Computed values

The reaction [C6H6N]* + HfCl4 → Cl* + [C6H6N]HfCl3 at a full inhibitor layer of aniline (bound by aniline + OH* → C6H6N* + H2O; 3.8 per nm²) on disordered RuO₂ on Ru(0001) with an OH density of 3.8 nm⁻² (ruthenium native-oxide model) (1.57 nm² slab cell, gas phase at 10 Pa) was studied in transition-state theory on r2SCAN+rVV10 (remark: not checked against measurements; from a constrained structure, not a true saddle; one patch of a glass that a learned potential made; the products lie above the transition state; with estimated vibrations), where its log10 of net reaction events per site per second at 150 °C, disregarding competing reactions equals -6.5, its log10 of net reaction events per site per second at 250 °C, disregarding competing reactions equals -5.6 and its log10 of net reaction events per site per second at 350 °C, disregarding competing reactions equals -5.0.

Within r2SCAN meta-GGA, Ca replacing Ru at the coherent twin interface with (111) twin plane in ruthenium metal (Ru) (space group Fm3̄m) (remark: not checked against measurements; the reference site may not be converged) is found to have an E_seg at the site nearest the fault plane, negative for binding of 0.502 eV and a segregation energy at the lowest-energy site near the fault (negative = bound) of -0.160 eV.

Within DFT (PBEsol), Hf₀.₅Zr₀.₅O₂:Sr (Pca2₁, 9.38% cation-site substitution, 4.69% of O sites vacant for charge balance) (zero stress, one Zr₁₅Hf₁₄Sr₃O₆₁ special quasirandom structure (SQS)) (remark: not checked against measurements) is found to have a mean electronic dielectric constant of 5.09.

one K atom on suspended single-layer 1H-WSe₂ with a vacancy cluster of one W plus its six nearest-neighbour Se atoms was studied in r2SCAN+rVV10 (remark: this method missed its lab check; the empty opening is metastable), where its E_ads at the most favorable site, referenced to the isolated atom, positive for binding equals 3.52 eV, its saddle-point energy for permeation relative to the free atom equals -2.66 eV, its lowest-energy-site energy with respect to bulk potassium equals -2.60 eV, its E_TS for penetration vs. bulk K equals -1.74 eV, its energy at the global minimum site vs. adatom on the pristine sheet equals -2.30 eV and its saddle-point energy for permeation through the sheet, relative to an adatom on the pristine sheet equals -1.44 eV.

Within rev-vdW-DF2, Mo(PhEt)2 adsorbed on Mo(321) (PhEt: ethylbenzene) (remark: this method missed its lab check) is found to have a binding energy to the surface (negative if bound) of -5.75 eV and a formation energy referenced to solid Mo and gas-phase CH₄ and H₂ of 10.59 eV.

Nb(CH₃) surface species on a NbSi₂(101̄2) slab with silicon termination was studied in rev-vdW-DF2 (remark: this method missed its lab check), where its formation energy referenced to solid Nb and gas-phase CH₄ and H₂ equals 0.32 eV.

gaseous Co(NMe2)2⁺ (quintet, cation of: bis(dimethylamido)cobalt) was studied in ωB97M-V//ωB97X-D3(BJ) (remark: the triplet is spin-contaminated, so the true gap may differ much; a ground state's spin is unsure), where its triplet–quintet electronic energy gap, E(triplet) − E(quintet) equals 0.04 eV.

Within PBEsol + dilute-defect thermodynamics, Si vacancy in ZrSi (space group Cmcm) (remark: the same calculation in r2SCAN missed its lab check on diffusion in compounds) is found to have an apparent activation energy of defect formation at 300 °C in the perfectly stoichiometric compound of 2.44 eV, an apparent activation energy of defect formation at 300 °C for a 0.2 at.% Si excess of 3.92 eV and an apparent activation energy of defect formation at 300 °C for a 0.2 at.% Zr excess of 0.00 eV.

Within harmonic transition-state theory on rev-vdW-DF2, the bond-breaking step that turns adsorbed Ti(NH₃)Cl₄ into adsorbed Ti(NH₂)Cl₄ plus hydrogen adatom on N/Ti-terminated TiN(100) (remark: this method missed its lab check on barriers; a much lower path may exist) is found to have a 200 °C forward rate constant, log10(k/s⁻¹) of -4.7, a 300 °C forward rate constant, log10(k/s⁻¹) of -1.8, a 400 °C forward rate constant, log10(k/s⁻¹) of 0.3 and a log10 of the reverse reaction rate per site in s⁻¹ at unit coverages and 300 °C of 5.4.

Within r2SCAN meta-GGA, a Pd-on-Ge substitution (PdGe) in zinc-blende GeSi (ordered cell, neutral defect) (remark: rough, as its electronic state depends on the k-points) is found to have a Pd displacement from the ideal lattice site of 0.20 Å.

Within RPBE//r2SCAN+rVV10, the reaction Hf(OiPr)4 → Hf(OiPr)3* + OiPr* (with further changes of bonds; Hf(OiPr)4 = tetraisopropoxohafnium) on bare C54-TiSi2(001) (1.57 nm² cell) (remark: not checked against measurements; other bonds change too; the slab has a lower form) is found to have a reaction energy from the separated reactants to the adsorbed products of -0.64 eV.

Within ωB97X-D3(BJ), gaseous SiH3Br⁺ (doublet, cation of: bromosilane) is found to have a highest Hirshfeld spin population among the hydrogen atoms of 0.05 and a spin population (Hirshfeld) of the bromine atom of 0.90.